r2SCAN run on cubic BAs [F-43m], Nb on B's site (remark: this charge state isn't settled) finished: Bader charge of the Nb atom in charge state 0 = 1.14 e